Simulation summary

* VPd3Cu2 in P4/mmm, no. 123: DFT-PBEsol bulk elastic modulus 195 GPa
* Mg2YSi2 in P4/mmm, -1.6% biaxial strain in the (001) plane: HSEsol density of states N(E) averaged over approximately EF ± 0.2 eV 0.254 states/eV per atom, energy relative to the unstrained structure 6.199 meV per atom, half-trace of the in-plane stress tensor (compression negative) -3.098 GPa